Computed values

Q: What does transition-state theory on r2SCAN+rVV10 give for one Ar atom in amorphous SiO2 (at one cell's bottleneck, in a ring of 7 Si and 7 O atoms, centred 2.08 Å from the nearest atom of the undisturbed glass, closest contact Ar to O 2.70 Å) (remark: not checked against measurements; a learned potential made the glass; uncertain by an order of magnitude or more)?
A: The log_10 of the 25 °C dilute-gas permeability through that cell, expressed in mol s⁻¹ m⁻¹ Pa⁻¹ is -30.8, the log_10 of the 200 °C dilute-gas permeability through that cell, expressed in mol s⁻¹ m⁻¹ Pa⁻¹ is -24.6, the log_10 of the 400 °C dilute-gas permeability through that cell, expressed in mol s⁻¹ m⁻¹ Pa⁻¹ is -21.5 and the log_10 of the 900 °C dilute-gas permeability through that cell, expressed in mol s⁻¹ m⁻¹ Pa⁻¹ is -18.3.